BAs (F-43m) with O replacing 1.56% of the As atoms (5.7×10²⁰ cm⁻³), neutral dopant superlattice, r2SCAN cell parameters of the undoped host, mm2 (C2v) symmetry at the dopant, SOC excluded by r2SCAN (remark: not checked against measurements; another form is close in energy, and other methods may prefer it) → calculated average energy above EV of the second-lowest majority-spin defect band in the gap 0.66 eV, calculated onset of the second-lowest majority-spin impurity band in the band gap above the VBM 0.51 eV, calculated upper edge of the second-lowest majority-channel impurity band within the gap, above the valence-band edge 0.83 eV, occupation of the second majority-spin in-gap impurity band counted up from the lowest 0.0 %, second-lowest majority-spin in-gap impurity-band weight on O 4 %, weight of the second-lowest majority-spin in-gap impurity band on the atoms neighboring O 50 %